Simulation summary

| Compound | Case | Method | Remark | Result |
|---|---|---|---|---|
| dissociation of adsorbed H$_{2}$ into 2 H adatoms on Mo(110) with PF$_{3}$ preadsorbed at 3.6 nm⁻² | supercell area of 1.12 nm² | harmonic transition-state theory on r2SCAN+rVV10//rev-vdW-DF2 | the same calculation in rev-vdW-DF2 missed its lab check on clean surfaces' barriers; it may split as it lands | decadic logarithm of the forward rate coefficient in s⁻¹ at 200 °C 13.0; decadic logarithm of the forward rate coefficient in s⁻¹ at 300 °C 13.1; decadic logarithm of the forward rate coefficient in s⁻¹ at 400 °C 13.1 |
| the reaction SiCl2N(CH3)2* → SiClN(CH3)2* + Cl* on Si-terminated HfSi(210) (axes b < c < a) | - | harmonic transition-state theory on optB88-vdW//rev-vdW-DF2 | the same calculation in rev-vdW-DF2 missed its lab check on barriers | decadic logarithm of the forward rate coefficient in s⁻¹ at 200 °C 12.5; decadic logarithm of the forward rate coefficient in s⁻¹ at 300 °C 12.5; decadic logarithm of the forward rate coefficient in s⁻¹ at 400 °C 12.5; log10 k$_{b}$ (s⁻¹ per site, unit coverages) at 300 °C 8.7 |
| BH$_{3}$* → BH$_{2}$* + H* on Ir(111) precovered with 1.9 hfac nm⁻² | 1.61 nm² cell, hfac: hexafluoroacetylacetonate | harmonic transition-state theory on optB88-vdW//rev-vdW-DF2 | the same calculation in rev-vdW-DF2 missed its lab check on clean surfaces' barriers; no saddle was found on the path | decadic logarithm of the forward rate coefficient in s⁻¹ at 200 °C 12.3; decadic logarithm of the forward rate coefficient in s⁻¹ at 300 °C 12.7; decadic logarithm of the forward rate coefficient in s⁻¹ at 400 °C 13.0; log10 k$_{b}$ (s⁻¹ per site, unit coverages) at 300 °C 12.5 |
| the reaction Al(N(CH3)2)2(EtCp)* → Al(N(CH3)2)(EtCp)* + N(CH3)2* on Al-terminated NiAl(100) | - | harmonic transition-state theory on RPBE//rev-vdW-DF2 | an adsorbate's ring lies on the surface, and has nearly left its metal | decadic logarithm of the forward rate coefficient in s⁻¹ at 200 °C 5.7; decadic logarithm of the forward rate coefficient in s⁻¹ at 300 °C 7.1; decadic logarithm of the forward rate coefficient in s⁻¹ at 400 °C 8.1; log10 k$_{b}$ (s⁻¹ per site, unit coverages) at 300 °C 3.1 |
| reaction N2* → 2 N* on Si-terminated NbSi2(10-12) precovered with 5.9 N per nm² | supercell area of 1.53 nm² | harmonic transition-state theory on r2SCAN+rVV10//rev-vdW-DF2 | the same calculation in rev-vdW-DF2 missed its lab check on clean surfaces' barriers; the surface itself rearranges; the layer rearranges into a lower form than its reference; counts from the reactant's rearranged layer | decadic logarithm of the forward rate coefficient in s⁻¹ at 200 °C 4.0; decadic logarithm of the forward rate coefficient in s⁻¹ at 300 °C 5.6; decadic logarithm of the forward rate coefficient in s⁻¹ at 400 °C 6.7; log10 k$_{b}$ (s⁻¹ per site, unit coverages) at 300 °C -4.7 |
| elementary step Rh(CH$_{2}$CHCH$_{2}$)* + * → Rh(CH$_{2}$CHCH)* + H* on Rh(100) | - | harmonic transition-state theory on RPBE//rev-vdW-DF2 | - | decadic logarithm of the forward rate coefficient in s⁻¹ at 200 °C 9.8; decadic logarithm of the forward rate coefficient in s⁻¹ at 300 °C 10.3; decadic logarithm of the forward rate coefficient in s⁻¹ at 400 °C 10.7; log10 k$_{b}$ (s⁻¹ per site, unit coverages) at 300 °C 8.9 |
| elementary step Ru(acac)2(CO)$_{2}$* → Ru(acac)2(CO)* + CO* on Ru(10$\bar{1}$5) with 5.9 Si nm⁻² preadsorbed | 1.69 nm² cell, acac: acetylacetonate | harmonic transition-state theory on RPBE//rev-vdW-DF2 | may be too fast, as any rise to the separated fragments isn't counted; the reactant is unbound in this method, so this means little | decadic logarithm of the forward rate coefficient in s⁻¹ at 200 °C 12.5; decadic logarithm of the forward rate coefficient in s⁻¹ at 300 °C 12.5; decadic logarithm of the forward rate coefficient in s⁻¹ at 400 °C 12.5 |
| the reaction Hf(NH)F3* → Hf(HF)NF2* on Hf/N-terminated HfN(100) | - | harmonic transition-state theory on r2SCAN+rVV10//rev-vdW-DF2 | the same calculation in rev-vdW-DF2 missed its lab check on barriers; probably too high; no saddle, and the path may rise further | decadic logarithm of the forward rate coefficient in s⁻¹ at 200 °C -20.2; decadic logarithm of the forward rate coefficient in s⁻¹ at 300 °C -14.2; decadic logarithm of the forward rate coefficient in s⁻¹ at 400 °C -10.0 |
| reaction W(C$_{6}$H$_{6}$)* + O* → W* + cyclo[CH(O)CHCHCHCHCH]* on the tungsten (110) surface | - | harmonic transition-state theory on optB88-vdW//rev-vdW-DF2 | the same calculation in rev-vdW-DF2 missed its lab check on barriers; an adsorbate's ring lies on the surface, and has nearly left its metal; the barrier may be far too high, as the path may not begin at the reactant's lowest pose; only an estimate, as no saddle converged | log10(k$_{f}$/s⁻¹) at 200 °C, per site at unit coverages -12.8; log10(k$_{f}$/s⁻¹) at 300 °C, per site at unit coverages -8.3; log10(k$_{f}$/s⁻¹) at 400 °C, per site at unit coverages -5.2 |
| reaction SiHCl3* → SiHCl2* + Cl* on Si-terminated tetragonal MoSi2(112) precovered with 3.6 (Cp) per nm² | supercell area of 1.65 nm² | harmonic transition-state theory on RPBE//rev-vdW-DF2 | the barrier may be too high, as the path starts above the reactants' lowest state; the layer rearranges into a higher form than its reference, and a lower one may exist; the search may have missed a lower arrangement of the layer; DFT didn't follow the whole path; the reactant is unbound in this method, so this means little | decadic logarithm of the forward rate coefficient in s⁻¹ at 200 °C -20.6; decadic logarithm of the forward rate coefficient in s⁻¹ at 300 °C -15.0; decadic logarithm of the forward rate coefficient in s⁻¹ at 400 °C -11.0 |
| reaction Al(N(CH3)2)3Cl* → Al(N(CH3)2)3* + Cl* on Al/Cu-terminated θ-CuAl2(101) | - | harmonic transition-state theory on rev-vdW-DF2 | this method missed its lab check on barriers; the surface itself rearranges | decadic logarithm of the forward rate coefficient in s⁻¹ at 200 °C 5.4; decadic logarithm of the forward rate coefficient in s⁻¹ at 300 °C 6.9; decadic logarithm of the forward rate coefficient in s⁻¹ at 400 °C 8.0 |
| SiHCl$_{3}$* → SiHCl$_{2}$* + Cl* over RuSi(110) in the CsCl structure type, Ru/Si-terminated, carrying 6.2 CO/nm² | supercell area of 0.97 nm² | harmonic transition-state theory on RPBE//rev-vdW-DF2 | DFT didn't follow the whole path; the reactant is unbound in this method, so this means little | decadic logarithm of the forward rate coefficient in s⁻¹ at 200 °C -10.9; decadic logarithm of the forward rate coefficient in s⁻¹ at 300 °C -7.0; decadic logarithm of the forward rate coefficient in s⁻¹ at 400 °C -4.3 |
| SiH$_{2}$I$_{2}$* → SiH$_{2}$I* + I* on the Si-terminated MnP-type RhSi(011) surface (b < a < c setting) with 12.6 Si nm⁻² preadsorbed | supercell area of 1.58 nm² | harmonic transition-state theory on rev-vdW-DF2 | this method missed its lab check on clean surfaces' barriers; the search may have missed a lower arrangement of the layer | decadic logarithm of the forward rate coefficient in s⁻¹ at 200 °C 9.8; decadic logarithm of the forward rate coefficient in s⁻¹ at 300 °C 10.3; decadic logarithm of the forward rate coefficient in s⁻¹ at 400 °C 10.6; log10 k$_{b}$ (s⁻¹ per site, unit coverages) at 300 °C 1.6; log10 γ at 300 °C, γ = reaction probability per gas-surface collision -1.2 |
| SiH$_{2}$Cl$_{2}$* ⟶ SiHCl$_{2}$* + H* on a 4.0 nm⁻² Cp-precovered, Si-terminated CoSi$_{2}$(111) surface | supercell area of 1.49 nm² | harmonic transition-state theory on RPBE//rev-vdW-DF2 | the layer has a lower arrangement that the search missed; the layer rearranges into a higher form than its reference, and a lower one may exist; the reactant is unbound in this method, so this means little | decadic logarithm of the forward rate coefficient in s⁻¹ at 200 °C -7.7; decadic logarithm of the forward rate coefficient in s⁻¹ at 300 °C -4.5; decadic logarithm of the forward rate coefficient in s⁻¹ at 400 °C -2.2 |
| the reaction Al(CH3)3* → Al(CH3)2* + CH3* on Al/Ir-terminated IrAl(110) precovered with 9.8 F per nm² | 1.02 nm² cell | harmonic transition-state theory on r2SCAN+rVV10//rev-vdW-DF2 | the same calculation in rev-vdW-DF2 missed its lab check on clean surfaces' barriers; the surface itself rearranges; the layer rearranges into a higher form than its reference, and a lower one may exist; an adsorbed state may be short-lived; it may split as it lands; the layer has a lower arrangement that the search missed; the search may have missed a lower arrangement of the layer; may include a further rebuilding of the surface; an earlier saddle may be higher | decadic logarithm of the forward rate coefficient in s⁻¹ at 200 °C 11.0; decadic logarithm of the forward rate coefficient in s⁻¹ at 300 °C 11.3; decadic logarithm of the forward rate coefficient in s⁻¹ at 400 °C 11.5 |
| the reaction AlH(CH3)2Cl* + Cu* → AlH(CH3)Cl* + Cu(CH3)* on Al/Cu-terminated η2-CuAl(001) (axes b < c < a) | - | harmonic transition-state theory on rev-vdW-DF2 | this method missed its lab check on barriers; the saddle is only one stage's, and another may be higher; DFT didn't follow the whole path | log10(k$_{f}$/s⁻¹) at 200 °C, per site at unit coverages 4.3; log10(k$_{f}$/s⁻¹) at 300 °C, per site at unit coverages 5.7; log10(k$_{f}$/s⁻¹) at 400 °C, per site at unit coverages 6.7; log10 k$_{b}$ (s⁻¹ per site, unit coverages) at 300 °C 2.3 |
| the reaction Al(CH3)F2* → AlF2* + CH3* on Pt(111) | - | harmonic transition-state theory on optB88-vdW//rev-vdW-DF2 | the same calculation in rev-vdW-DF2 missed its lab check on barriers; a bond is so stretched that an adsorbate may be little more than its pieces | decadic logarithm of the forward rate coefficient in s⁻¹ at 200 °C 12.0; decadic logarithm of the forward rate coefficient in s⁻¹ at 300 °C 12.1; decadic logarithm of the forward rate coefficient in s⁻¹ at 400 °C 12.2 |
| Ni(C$_{2}$H$_{4}$)Cl(a) → NiCl(a) + C$_{2}$H$_{4}$(a) at the Al-terminated Ni$_{2}$Al$_{3}$(10$\bar{1}$1) surface | - | harmonic transition-state theory on RPBE//rev-vdW-DF2 | a bond is so stretched that an adsorbate may be little more than its pieces; the barrier may be too low, as DFT didn't follow the whole path | decadic logarithm of the forward rate coefficient in s⁻¹ at 200 °C 5.1; decadic logarithm of the forward rate coefficient in s⁻¹ at 300 °C 6.4; decadic logarithm of the forward rate coefficient in s⁻¹ at 400 °C 7.4 |
| cyclo[CH(SiI$_{2}$)CHCHCHCH]* ⟶ cyclo[CH(SiI)CHCHCHCH]* + I* on Mo$_{5}$Si$_{3}$(110) with Si termination | - | harmonic transition-state theory on optB88-vdW//rev-vdW-DF2 | the same calculation in rev-vdW-DF2 missed its lab check on barriers; only an estimate, as no saddle converged | decadic logarithm of the forward rate coefficient in s⁻¹ at 200 °C 10.3; decadic logarithm of the forward rate coefficient in s⁻¹ at 300 °C 10.6; decadic logarithm of the forward rate coefficient in s⁻¹ at 400 °C 10.9 |
| the reaction cyclo[CH(Si)CHCHCHCH]* → (Cp)* + Si* on Si/Ti-terminated Ti5Si3(0001) | - | harmonic transition-state theory on RPBE//rev-vdW-DF2 | the program warned about an electronic state | decadic logarithm of the forward rate coefficient in s⁻¹ at 200 °C 12.9; decadic logarithm of the forward rate coefficient in s⁻¹ at 300 °C 12.9; decadic logarithm of the forward rate coefficient in s⁻¹ at 400 °C 13.0; log10 k$_{b}$ (s⁻¹ per site, unit coverages) at 300 °C 3.4 |
| the reaction Si2H6* → 2 SiH3* on Si-terminated C54-TiSi2(111) precovered with 10.3 CH3 per nm² | 1.36 nm² cell | harmonic transition-state theory on r2SCAN+rVV10//rev-vdW-DF2 | the same calculation in rev-vdW-DF2 missed its lab check on clean surfaces' barriers; the surface itself rearranges; the layer rearranges into a lower form than its reference; an adsorbed state may be short-lived; the layer has a lower arrangement that the search missed; the barrier may be too high, as the path starts above the reactants' lowest state; the program warned about an electronic state; counts from the reactant's rearranged layer; the top may be too high, as its layer is in a higher form than the reactant's; may include a further rebuilding of the surface; the barrier may be too low, as DFT didn't follow the whole path | decadic logarithm of the forward rate coefficient in s⁻¹ at 200 °C -21.5; decadic logarithm of the forward rate coefficient in s⁻¹ at 300 °C -15.0; decadic logarithm of the forward rate coefficient in s⁻¹ at 400 °C -10.4 |
| reaction Ni(iPr-dad)* → Ni* + iPr-dad* on Ni/Si-terminated NiSi(111) | iPr-dad: 1,4-diisopropyl-1,4-diazabutadiene | harmonic transition-state theory on RPBE//rev-vdW-DF2 | the saddle has no imaginary mode on a rigid slab | decadic logarithm of the forward rate coefficient in s⁻¹ at 200 °C 1.4; decadic logarithm of the forward rate coefficient in s⁻¹ at 300 °C 3.3; decadic logarithm of the forward rate coefficient in s⁻¹ at 400 °C 4.6 |
| reaction Si3H8* → SiH3SiH2SiH2* + H* on Si-terminated IrSi(011) (axes b < a < c) precovered with 4.4 PF3 per nm² | supercell area of 1.57 nm² | harmonic transition-state theory on r2SCAN+rVV10//rev-vdW-DF2 | the same calculation in rev-vdW-DF2 missed its lab check on clean surfaces' barriers | decadic logarithm of the forward rate coefficient in s⁻¹ at 200 °C 3.1; decadic logarithm of the forward rate coefficient in s⁻¹ at 300 °C 4.4; decadic logarithm of the forward rate coefficient in s⁻¹ at 400 °C 5.3; log10 k$_{b}$ (s⁻¹ per site, unit coverages) at 300 °C -2.8; log₁₀ of the reaction probability per gas-surface collision at 300 °C, without blocking by the layer -9.0 |
| CoCl$_{2}$* dissociation to CoCl* and Cl* on the Co/Si-terminated CoSi(100) surface at a preadsorbed H coverage of 15.4 nm⁻² | supercell area of 1.17 nm² | harmonic transition-state theory on RPBE//rev-vdW-DF2 | the barrier may be too high, as the path starts above the reactants' lowest state | decadic logarithm of the forward rate coefficient in s⁻¹ at 200 °C 6.4; decadic logarithm of the forward rate coefficient in s⁻¹ at 300 °C 7.6; decadic logarithm of the forward rate coefficient in s⁻¹ at 400 °C 8.4; log₁₀ of the reaction probability per gas-surface collision at 300 °C, without blocking by the layer 0.0 |